Computed values

alpha-quartz SiO2, zirconium–oxygen complex (Zr_Si–O_i), q = -1, S = 1/2, approximately C1 symmetry by r2SCAN on HSE06 geometries -> total net spin on oxygen atoms 1.03 electrons, total net spin on silicon atoms -0.01 electrons, total net spin on zirconium atoms -0.02 electrons
*SiFCH3 decomposition to *CH3 + *SiF over the Ni/Si-terminated (010) facet of NiSi (lattice constants b < a < c) by optB88-vdW//rev-vdW-DF2 (remark: the same calculation in rev-vdW-DF2 missed its lab check) -> Ea from the adsorbed reactant 0.67 eV
w-Zn0.67Mg0.33O with 2.08% Si and 2.08% compensating vacancies on the cation sublattice, no applied stress, one SQS realization with cell contents Zn30Mg16SiO48 by r2SCAN+rVV10 (remark: this method missed its lab check) -> basal-plane high-frequency permittivity ε∞,11, 3 ∥ c 3.61, high-frequency dielectric constant parallel to the c axis 3.67
amorphous InZnO_x (In/Zn = 5/1), O atom (bonded to 3 In; 3.32 Å from the defect) at interstitial H (charge -1; as H on metal; nearest metals In at 1.9 Å, In at 2.0 Å, Zn at 2.7 Å, In at 3.2 Å and In at 3.4 Å) by LAK on r2SCAN geometries (remark: such values missed their lab check; a learned potential made the glass; usually not the lowest form at this charge) -> ¹⁷O quadrupolar coupling constant C_Q 5.51 MHz
non-crystalline In–Ga–Zn oxide with [In]:[Ga]:[Zn] = 2:1:2, O atom (bonded to 2 In and 1 Ga; 3.08 Å from the defect) at an O vacancy holding two H (charge 0; as two H on metals; the missing O was bonded to 1 In, 1 Ga and 1 Zn; nearest metals Ga at 1.7 Å, Zn at 2.1 Å, In at 2.2 Å, Zn at 3.4 Å and Ga at 3.5 Å) by DFT (r2SCAN) (remark: such values missed their lab check; a learned potential made the glass) -> ¹⁷O quadrupolar coupling constant C_Q 4.36 MHz, asymmetry ηQ of the quadrupole coupling tensor 0.17
free-standing rutile (P42/mnm) SnO2(110) slab with 6 cation layers, p(2×1), clean surfaces, 1 Ge on Sn sites per 43 Å², dopants in the top cation layer by r2SCAN on r2SCAN+rVV10 geometries (remark: the same calculation in r2SCAN+rVV10 missed its lab check) -> Ge dopant segregation energy referenced to the mid-film position, negative for favorable segregation -0.158 eV per Ge
monoclinic HfO2 (P21/c), Ba on Hf's site next to Zr on Hf's site, charge -1, spin 1/2, about C1 symmetry, nucleus: Hf with 7 O at 1.98 to 2.31 Å, 2.29 Å from the atom with the most spin by PBEsol on HSE06 geometries (remark: this charge is never the stable one) -> Voronoi atomic spin population ρ -0.009 electrons
HfO2(-111) (monoclinic, fluorinated surface, 18.3 F/nm²), reaction Hf* + CO(g) → Hf(CO)* at a top Hf atom (originally bonded to 6 F; already out on the surface, 6.3 Å from its lattice site), for a reconstructed variant of the surface, lateral cell area 1.31 nm² by r2SCAN+rVV10 (remark: not checked against measurements; a state may be metastable; the surface has many rebuilt forms, and lower ones may exist; the surface is metastable, as it has a lower form) -> ΔE_uptake of the ligand -0.64 eV